Calculated properties

- orthorhombic Bi2RhBa (space group Cmcm, #63): r2SCAN+rVV10 mean Ba Bader volume 28.5 Å^3, mean Rh Bader volume 23.2 Å^3, mean Bi Bader volume 33.2 Å^3
- hexagonal Co4HfB (space group P6/mmm, #191): r²SCAN mean Hf Bader volume 13.3 Å^3, mean Co Bader volume 11.8 Å^3, mean B Bader volume 7.7 Å^3
- monoclinic In5Co2Nb4 (space group P2/m, #10): r²SCAN mean Nb Bader volume 16.5 Å^3, mean Co Bader volume 14.1 Å^3, mean In Bader volume 22.1 Å^3
- BaCrN2 (space group Cmce): r²SCAN mean Ba Bader volume 24.6 Å^3, mean Cr Bader volume 8.7 Å^3, mean N Bader volume 15.8 Å^3
- VO2 (space group Pnma): r2SCAN+U mean V Bader volume 7.0 Å^3, mean O Bader volume 12.9 Å^3
- PbYbF5 (space group C2/c): r²SCAN mean Pb Bader volume 19.8 Å^3, mean Yb Bader volume 11.4 Å^3, mean F Bader volume 12.9 Å^3
- monoclinic Sr4AsI5 (space group C2/m, #12): r2SCAN+rVV10 mean Sr Bader volume 20.5 Å^3, mean As Bader volume 47.3 Å^3, mean I Bader volume 55.2 Å^3
- Sc4Ru2GaSn (space group R-3m): r²SCAN mean Sc Bader volume 10.9 Å^3, mean Ru Bader volume 26.6 Å^3, mean Ga Bader volume 22.0 Å^3, mean Sn Bader volume 26.6 Å^3